Simulation summary

DFT-LDA run on GeSO3 (P21/m) (remark: doubtful: it includes the strain energy of another functional's geometry) finished: energy of formation = -1.41 eV/atom